At the WC level, KScTe4 in P4/nbm (remark: doubtful: it includes the strain energy of another functional's geometry) shows a formation energy from the elements of -0.8 eV atom⁻¹.

At the DFT (r2SCAN) level, the (100) surface plane of alpha-molybdenum monoboride (6.2 Å film) shows a nearest-neighbor distance averaged over all atoms of 2.035 Å, a z_max − z_min of the slab's atomic positions of 4.604 Å and a minimum interatomic distance of 1.793 Å.

According to HISS, a germanium atom occupying a silicon lattice site (Ge(Si)) (5-fold site) in La2VIr4Si3 in P-4m2 (1 in 9) has a near-Fermi-level density of states (DOS, window half-width ≈ 0.4 eV) of 0.360 states/eV per atom, a spin polarization ratio near the Fermi energy of -8.79 % and a maximum local spin moment of 1.829 μB.

According to r2SCAN+SOC, the (100) surface of Cs2PbF2Cl2 in I4/mmm (4.9 Å film) has a CBM depth below vacuum of 1.6 eV.

At the SCAN+rVV10 level, HfZrMo2Si2 in Pmn21 shows a near-Fermi-level density of states (DOS, window half-width ≈ 0.4 eV) of 0.419 states/eV per atom.

At the r2SCAN+SOC level, the (110) surface plane of Hf2RhAu3 in P4mm (4.9 Å film) (remark: doubtful) shows a near-Fermi-level density of states (DOS, window half-width ≈ 0.2 eV) of 0.594 states/eV per atom.

At the DFT-PBEsol level, the (10-11) surface plane of Cu6Al in R-3m (11.2 Å film) shows a near-Fermi-level density of states (DOS, window half-width ≈ 0.2 eV) of 0.341 states/eV per atom.

At the PBEsol+DMFT level, CaNi4O8 in R-3m shows a largest screened d-shell local moment in the paramagnetic phase of 1.731 μB and a largest instantaneous d-electron local moment of 1.810 μB.

According to hybrid DFT (HSE06), an aluminum atom occupying a cadmium lattice site (AlCd) in cinnabar-type cadmium(II) telluride (1 in 12) has a calculated largest gap near EF of 0.752 eV and a calculated energy separation between the highest filled and lowest empty states of 0.000 eV. Experimentally, undoped CdTe (F-43m) has a band gap of 1.5 eV (bulk).

At the r2SCAN+D4 level, Hg substituting for Al in rhombohedral LaAlO3 in R-3c (1 in 14) shows an energy of substitution of 11.6 eV.

At the HISS level, the (100) surface plane of SrZnGa in Imm2 (9.2 Å film) shows a WF of 3.4 eV.

At the r2SCAN+SOC level, a neutral yttrium antisite on the tellurium site (YTe) in Y5SnTe4 in I4/m (30-atom cell, from the pure elements) (remark: doubtful: it includes the strain energy of another functional's geometry) shows a ΔEf of 5.7 eV.

At the DFT-PBEsol level, the (11-20) surface of Nb2V2CN3 in P3m1 (5.8 Å film) shows a surface energy γ of 2.9 J/m^2.

At the r2SCAN+rVV10 level, Hf6FeGe2 in P31m shows a near-Fermi-level density of states (DOS, window half-width ≈ 0.4 eV) of 0.912 states/eV per atom.

At the hybrid DFT (HSE06) level, MgYPt2 in Fm-3m (remark: doubtful: it includes the strain energy of another functional's geometry) shows a formation energy from the elements of -1.1 eV atom⁻¹.

According to SCAN, Li2HfZr3N6 in Cm (remark: doubtful: it includes the strain energy of another functional's geometry) has a LiHf2N3–LiZr2N3 mixing energy (P-3m1 endmembers as reference) of 1.804 meV atom⁻¹.